First-principles data

With r²SCAN on r²SCAN+rVV10 geometries, we obtain for the adsorbed product of the step O-AlMe(OiPr)* + H2O → O-Al(OH)(OiPr)* + CH4 (earlier: AlMe2(OiPr) monomer binds at O-H and loses Me as CH4) on α-Al2O3 (0001) (hydroxylated, bridging OH: 15.3 nm⁻²) (coverage 0.73 per nm²) (remark: the product may have lower forms) a ΔE_vac relative to the adsorbate-free surface of 0.43 eV.